With r²SCAN+U+rVV10, we obtain for TlMgVBr₆ (C2, monoclinic) an electron effective mass of 3.10 m_e.

With r²SCAN+rVV10, we obtain for (NH₄)₂CrO₄ (C2/m, monoclinic) an electron effective mass of 3.70 m_e.

With r²SCAN+U, we obtain for Li₆Mn₂O₇ (P1̄, triclinic) an electron effective mass of 9.30 m_e.

With r2SCAN meta-GGA, we obtain for K₂Os₃WO₁₂ (Cm, monoclinic) an electron effective mass of 3.60 m_e.

With r²SCAN+U+rVV10, we obtain for ordered MnI₀.₅Br₁.₅ (P3̄m1, trigonal) an electron effective mass of 1.90 m_e.

Calculations on La₂MnVO₆ (P2₁/c, monoclinic) with r²SCAN+U yield an electron effective mass of 2.00 m_e.

With r2SCAN meta-GGA, we obtain for HoMoO₄Br (P1̄, triclinic) an electron effective mass of 1.90 m_e.

Calculations on A-type cerium(III) oxide with r²SCAN+U yield an electron effective mass of 2.40 m_e.